DFT results

| compound | case | theory | remark | result |
|---|---|---|---|---|
| pristine W(110) | Mo(CO)6 adsorbed on a full inhibitor layer of aniline (bound by aniline → C6H6N* + ½ H2; 2.7 per nm²), lateral cell area: 1.48 nm² | r2SCAN+rVV10 | - | closest approach of the molecule's O to any inhibitor H atom 2.49 Å; precursor Mo height above the top non-hydrogen atom of the undisturbed layer 1.6 Å; net Bader charge on the adsorbed molecule -0.06 e |
| bare TiN(100) | tricarbonyl(trimethylenemethane)ruthenium adsorbed on a full inhibitor layer of isopropanol (bound by iPrOH → C3H7O* + ½ H2; 5.0 per nm²), less one molecule per cell,, 1.78 nm² cell | r2SCAN+rVV10 | its electronic state is in doubt | closest approach of the molecule's O to any inhibitor H atom 2.53 Å; precursor Ru height above the top non-hydrogen atom of the undisturbed layer 1.9 Å; net Bader charge on the adsorbed molecule -0.02 e |
| amorphous Al2O3 with 7.2 OH per nm² | bis(acetylacetonato)dioxomolybdenum adsorbed on a full inhibitor layer of aniline (bound by aniline + OH* → C6H6N* + H2O; 4.5 per nm²), 1.11 nm² cell | r2SCAN+rVV10 | crowded by its periodic images; one patch of a glass that a learned potential made; the slab has a lower form | closest approach of the molecule's O to any inhibitor H atom 2.43 Å; precursor Mo height above the top non-hydrogen atom of the undisturbed layer 2.6 Å; net Bader charge on the adsorbed molecule -0.03 e |
| pristine Ru(0001) | RuO4 adsorbed on a full inhibitor layer of ethanol (bound by EtOH → C2H5O* + ½ H2; 5.7 per nm²), lateral cell area: 1.57 nm² | r2SCAN+rVV10 | the adsorbed precursor is ionized, so this holds only at about one per cell | closest approach of the molecule's O to any inhibitor H atom 2.16 Å; precursor Ru height above the top non-hydrogen atom of the undisturbed layer 1.3 Å; net Bader charge on the adsorbed molecule -0.64 e |
| bare Cu(111) | bis(acetylacetonato)dicarbonylruthenium adsorbed on a full inhibitor layer of aniline (bound by aniline → C6H6N* + ½ H2; 5.4 per nm²), less one molecule per cell,, 1.48 nm² cell | r2SCAN+rVV10 | - | closest approach of the molecule's O to any inhibitor H atom 2.40 Å; precursor Ru height above the top non-hydrogen atom of the undisturbed layer 4.2 Å; net Bader charge on the adsorbed molecule -0.02 e |
| pristine Co(0001) | MoO2Cl2 adsorbed on a full inhibitor layer of butylphosphonic acid (bound by BuPO3H2 → PC4H10O3* + ½ H2; 5.4 per nm²), less one molecule per cell,, lateral cell area: 1.47 nm² | r2SCAN+rVV10 | it binds more strongly between the inhibitors | closest approach of the molecule's O to any inhibitor H atom 2.43 Å; precursor Mo height above the top non-hydrogen atom of the undisturbed layer 0.7 Å; net Bader charge on the adsorbed molecule -0.29 e |
| non-crystalline RuO2 skin on Ru(0001) carrying 3.8 OH groups per nm² (native oxide of ruthenium, modelled) | tricarbonyl(trimethylenemethane)ruthenium adsorbed on a full inhibitor layer of butylphosphonic acid (bound by BuPO3H2 + OH* → PC4H10O3* + H2O; 3.8 per nm²), less one molecule per cell,, lateral cell area: 1.57 nm² | r2SCAN+rVV10 | one patch of a glass that a learned potential made; the reference layer relaxed to a lower form | closest approach of the molecule's O to any inhibitor H atom 2.55 Å; precursor Ru height above the top non-hydrogen atom of the undisturbed layer 0.4 Å; net Bader charge on the adsorbed molecule -0.01 e |
| OH-terminated amorphous SiO2 (4.1 OH nm⁻²) | tricarbonyl(trimethylenemethane)ruthenium adsorbed on a full inhibitor layer of phenol (bound by phenol + OH* → C6H5O* + H2O; 4.1 per nm²), less one molecule per cell,, lateral cell area: 1.45 nm² | r2SCAN+rVV10 | one patch of a glass that a learned potential made; the slab has a lower form | closest approach of the molecule's O to any inhibitor H atom 2.57 Å; precursor Ru height above the top non-hydrogen atom of the undisturbed layer 0.6 Å; net Bader charge on the adsorbed molecule 0.00 e |